Calculated properties

Task: estimate the HSE06 result for AlAsZr4 (P4/mcc) (remark: doubtful: it includes the strain energy of another functional's geometry).
Answer: formation energy -0.75 eV per atom

Q: What does HSE03 give for a Pt substitutional on Pd (12-fold site) in Pd3SiSr (C2/m) (1/18 substitution)?
A: The density of states within about 0.4 eV of the Fermi level is 0.326 states/eV per atom.

Q: What does PBEsol give for a Cu substitutional on Si in hexagonal CrSi2 (1/18 substitution) (remark: doubtful: the moment doesn't fit the electron count, so bands are partly filled on this k-mesh)?
A: The computed gap between filled and empty levels is 0.000 eV.

Task: estimate the r2SCAN result for neutral antisite Pt on the vanadium sublattice in Hf2PtV3 (R-3m) (24-atom supercell, elemental reference states).
Answer: formation energy -1.44 eV

Task: estimate the PBEsol result for the (110) surface of Pt3V2 (I4/mmm) (slab thickness = 7.6 Å).
Answer: surface energy 2.89 J/m²

Task: estimate the PBEsol result for Mg2SSe2Zn (Cmc2_1).
Answer: formation energy -1.09 eV per atom

Task: estimate the rVV10 result for an ultrathin sheet of Br6NaTa (C2/m) (1-layer-thick film).
Answer: cleavage energy 0.26 J/m²

Q: What does r2SCAN give for InCu5 (Pm)?
A: The computed band gap is 0.00 eV.